First-principles data

CNb3Sn (No. 63) was studied in r2SCAN, where its mean atomic volume equals 16.3 A^3/atom.
Within mBEEF, the (010) CdSe3Zn2 surface (No. 9) (slab thickness = 6.1 Å) (remark: doubtful: it includes the strain energy of another functional's geometry) is found to have a surface energy of 0.35 J/m^2.